PBEsol ΔSCF on r2SCAN+rVV10 geometries predicts that a C atom (in CH3; bonded to 3 H, and to Si of the surface) of reacted AlMeCl2 (split into AlCl2 (on Si) and CH3 (on Si)) on bare Si(100) slab with p(2×2) dimer buckling (surface coverage 0.85 nm⁻²) (remark: its lab check passed, but had no case like this; other products may be lower) has a C 1s BE (vs. E$_{vac}$ of the adsorbate-free surface, one-point calibration to experiment) of 288.85 eV.
TASK on r2SCAN geometries gives 3.0×10²¹ cm⁻³ Sn-doped SiC (polytype 4H, P63mc, Si-site dopant fraction 6.25%) (periodic neutral impurity centers of 3m symmetry, hexagonal site with a first shell of 4 C, pristine r2SCAN lattice vectors, non-SOC calculation) (remark: not checked against measurements) a calculated host E$_{g}$ without dopants of 2.955 eV.
PW6B95-D3(BJ)//ωB97X-D3(BJ) gives the gas-phase reaction C6H5NH2 + Si(CH3)(OSiH3)3 → CH4 + Si(OSiH3)3(NHC6H5) (second reactant: a molecular model of a methyl; surface modeled: a low-k organosilicate) (remark: not checked against measurements) an enthalpy of activation at 298 K (singlet pathway, from separated reactants) of 200.8 kJ mol⁻¹.
r2SCAN on r2SCAN+rVV10 geometries gives one Ar atom in glassy Al$_{2}$SiO$_{5}$ (deepest energy well in a single cell, centered 2.56 Å from the closest atom of the undisturbed matrix, with a closest contact of 2.73 Å between Ar and O) (remark: not checked against measurements; a learned potential made the glass) an incorporation energy E$_{inc}$ (free-gas reference, negative means bound) of 0.40 eV.
r2SCAN+rVV10 predicts that the reaction Si-N + H2O → Si-OH + H-N of one molecule with one Si-N bond in silicon-rich amorphous SiN:H containing 13 at.% hydrogen (modeled as Si$_{52}$N$_{56}$H$_{16}$) (at one 1.75 Å bond picked as typical, with the attacked Si bonded to 1 H and 3 N, and the leaving N to 3 Si at angles of 108° and 125° to the bond, with the molecule beside it, before it reacts) (remark: the glass is a bond-switching model; other bonds change too) has a Bader charge on the attacked Si atom of 3.00 e, an AIM charge on the departing nitrogen atom of -2.33 e, a QTAIM charge of the molecule's O atom of -1.30 e and a transferred-H Bader charge of 0.63 e.
r2SCAN+rVV10 gives trisilylamine adsorbed on θ-TaN(0001), with a full layer of NH in the places of the next N (coverage 1.12 per nm², intact) (remark: not checked against measurements; an idealized termination) a binding energy to the surface (negative if bound) of -0.55 eV.
r2SCAN gives an In atom (bonded to 6 O; to 7 O without the defect; 3.04 Å from the defect) at interstitial H (charge -1; as H on metal; nearest metals In at 2.0 Å, In at 2.0 Å, In at 2.8 Å, In at 2.9 Å and In at 3.0 Å) in amorphous In-Ga-Zn oxide (In:Ga:Zn = 3:1:1) (remark: not checked against measurements; a learned potential made the glass; usually not the lowest form at this charge; includes a lasting rearrangement of the glass; without the cell's charged background, about 0.2 eV higher per unit of positive charge; with the core hole its sign may differ) an initial-state ΔBE(In 1s) vs. the In mean in the defect-free film of 0.20 eV and an In 1s binding energy shift in the initial-state approximation, relative to the same atom without the defect of -0.04 eV.
HSE06 gives interstitial H near the interface of Hf$_{0.5}$Zr$_{0.5}$O$_{2}$/SiO$_{2}$ on Si(001) (0.3 Å into the amorphous SiO2 from interface 4, the lower (001) face of Si against SiO2, bonded to 1 O at charge +1, bonded to 1 Si at charge -1) (remark: one site in one model) a total spin magnetization in charge state +1 of 0.00 Bohr magnetons, a distance from the H atom to its nearest bonded neighbor, O, in the +1 charge state of 0.969 angstrom and an IAO partial charge on H (charge state +1) of 0.39 e.
HSE06 predicts that substitutional Fe on the In site (FeIn) in c-indium oxide (charge +1, spin 2, on the In site with 6 O at a mean 2.19 Å, about C2 symmetry, nucleus: O with 1 Fe at 2.03 Å and 3 In at 2.17 to 2.24 Å, 2.03 Å from the atom with the most spin, mean of 2 alike) has an oxygen-17 hyperfine interaction tensor eigenvalue closest to zero of -2.93 MHz, a principal component of A(¹⁷O) with the second-largest magnitude of -4.90 MHz, a largest-magnitude principal value of the ¹⁷O hyperfine tensor of -5.60 MHz and a core correction A$_{1c}$ to the ¹⁷O Fermi-contact hyperfine coupling of -0.75 MHz.
r2SCAN on r2SCAN+rVV10 geometries predicts that a free-standing (101) film of 3 cation layers cut from tetragonal (P42/nmc) HfO2 (indexed on a 3.6 × 3.6 × 5.2 Å cell, bare) (remark: not checked against measurements) has a surface formation energy (mean of both faces) of 1.30 J/m2, a relative energy ΔE referenced to monoclinic P21/c bulk of 754.5 meV per cation, a bulk energy of the parent phase with respect to monoclinic P21/c bulk of 147.5 meV per cation and an absolute vacuum-level difference between the two surfaces of 0.00 eV.
r2SCAN predicts that tetragonal Ni$_{11}$Hf$_{9}$ (space group I4/m) (at the r2SCAN equilibrium geometry) has a v$_{F}$ (Fermi-surface average) of 2.86 ×10⁵ m/s.
PBEsol predicts that scandium-doped ZrO$_{2}$ in the polar Pca2_1 phase, Sc on 18.8% of cation sites with compensating V_O on 4.69% of O sites (σ = 0, Zr$_{26}$Sc$_{6}$O$_{61}$ SQS (one configuration), monodomain, direction 1 = longest axis, direction 3 = +P defined from the fluorite structure) (remark: not checked against measurements; a more distorted form of the stress-free polar phase is lower; functionals disagree widely) has a piezoelectric tensor element e33 of -0.37 C/m2.
PBEsol + Boltzmann transport with a constant mean free path gives cubic InCd$_{3}$ (space group Pm$\bar{3}$m) (at the r2SCAN equilibrium geometry) (remark: not checked against measurements; the lattice has imaginary phonons at 295 K in one or more functionals) a Δρ$_{⊥}$/ρ$_{0}$ (orbital, averaged over three axes, Bλ = 100 T·nm) of 2.4 %, a Δρ$_{⊥}$/ρ$_{0}$ (orbital, averaged over three axes, Bλ = 1000 T·nm) of 51 %, an orbital contribution to the longitudinal magnetoresistance at Bλ = 100 T nm, averaged over x, y and z of 1.8 % and an orbital contribution to the longitudinal magnetoresistance at Bλ = 1000 T nm, averaged over x, y and z of 33 %.
r2SCAN gives CsCl-type ZnAg (at the r2SCAN equilibrium geometry) a v$_{F}$ (Fermi-surface average) of 15.5 ×10⁵ m/s.
RPBE predicts that a single Au adatom at a square-microfacet (A-type) step on the Al(111) surface (remark: the same calculation in r2SCAN+rVV10 missed its lab check on metal adatoms) has an atomic adsorption energy at the ascending step edge, relative to the free atom (negative if bound) of -3.414 eV.
LAK on r2SCAN geometries predicts that an O atom (bonded to 2 In and 2 Zn at 1.95 to 2.19 Å) in In-Ga-Zn oxide (amorphous, 4:2:3 metal atomic ratio) (sample 1, generated by quenching, no defect introduced) (remark: such values missed their lab check; a learned potential made the glass) has a ¹⁷O C_Q of -2.15 MHz.
rev-vdW-DF2//r2SCAN+rVV10 gives the etch step CCl4(g) → CCl3 (on 1 Ru) + Cl (on 1 Ru), where the CCl3 is held only through its Cl, with no bond from its C to the surface (CCl4 breaking its C-Cl bond) on unpassivated RuAl(110) surface (surface unit cell of 1.00 nm²) (remark: not checked against measurements; a far lower form of the product probably exists; its electronic state is in doubt; r2SCAN+rVV10's magnetism here may be an artefact; the product is barely a minimum) a reverse barrier of -0.10 eV.
B3LYP-D4/C-PCM predicts that the first TS of the aqueous Si(OSiH$_{3}$)(OH)$_{2}$-OSiH$_{3}$ + HF reaction (Si-O bond breaking, cluster model of SiO$_{2}$) (6 further explicit waters, etchant at 1 mol/L, associative path; at this point: Si-F forms) has a Si(central)–O(leaving) bond length of 1.629 angstrom, an imaginary-mode frequency ν$_{i}$ (magnitude) of 131 cm-1, an incipient Si–F bond length of 2.332 angstrom and an angle θ between the incipient bond and the bond to the leaving group (LG) of 82 degrees.
harmonic transition-state theory on RPBE//rev-vdW-DF2 gives the loss of one O atom from adsorbed CHCO to the Mo(111) surface, leaving CHC* and O* a log10 k$_{fwd}$ (s⁻¹) at 200 °C of 5.7, a log10 k$_{fwd}$ (s⁻¹) at 300 °C of 7.0, a log10 k$_{fwd}$ (s⁻¹) at 400 °C of 8.0 and a log₁₀(k_−1/s⁻¹), reverse step, per site with θ = 1 for each reacting adsorbate, T = 300 °C of -1.0.
PBE0-D3(BJ)//ωB97X-D3(BJ) predicts that gaseous BMe(PH3) (name: methyl(phosphine)boron) (remark: not checked against measurements) has a vertical detachment energy of the anion of 0.35 eV.
r2SCAN+rVV10 predicts that the reaction Sc(acac)* + 2 F* → Sc vacancy + ScF2(acac)(g) at a top Sc atom (originally bonded to 5 F) on ScF$_{3}$(100) slab at its fivefold-coordinated site (surface unit cell of 1.62 nm²) (remark: not checked against measurements; the vacancy's form may be peculiar to r2SCAN+rVV10) has an etch product desorption energy of 5.38 eV.
rev-vdW-DF2 on r2SCAN+rVV10 geometries predicts that the reaction Si-O + HCl → Si-Cl + H-O of one molecule with one Si-O bond in amorphous carbon-doped silicon oxide (SiCOH) with a methyl/Si molar ratio of two thirds (represented by Si$_{27}$C$_{18}$O$_{45}$H$_{54}$) (mean value for 3 representative bonds) (remark: the same calculation in r2SCAN+rVV10 missed its lab check on reaction energies; the glass is a bond-switching model) has a Δ$_{r}$E relative to the infinitely separated molecule and glass, negative if exoergic of 0.49 eV.
ωB97M-V/SMD//B3LYP-D4 predicts that the first transition state in the aqueous oxidation of the Si-Si bond of SiHF-Si on an edge of a ten-atom cage cut from silicon and capped with H, as on a (100) face (a cluster model of silicon) by peracetic acid (3 further explicit waters, etchant at 1 mol/L, multistep oxidation; at this point: Si-O forms and H transfer) has a Wiberg index of the scissile Si–Si bond to the leaving group of 0.94, a partial charge on the central Si from IAO population analysis of 0.77 e, a q$_{IAO}$(leaving Si) of 0.00 e and a Wiberg bond order (WBO) of the forming silicon–oxygen bond of 0.23.
PBEsol ΔSCF on r2SCAN+rVV10 geometries predicts that a Cl atom (bonded to 3 Ir of the surface; one of 2 alike) of the adsorbed product of the step SiH2Cl* → SiH2* + Cl* (earlier: SiH2Cl2 dissociates at its bond to Cl) on clean Ir(111) surface (surface coverage 0.98 nm⁻²) (remark: not checked against measurements; one H had left the Si atom beforehand, which the equation doesn't show; the product may have lower forms) has a Cl 2p3/2 CLS vs. Si-bonded Cl in gas-phase SiH$_{2}$Cl$_{2}$ (WF of the adsorbate-free surface added) of -2.03 eV.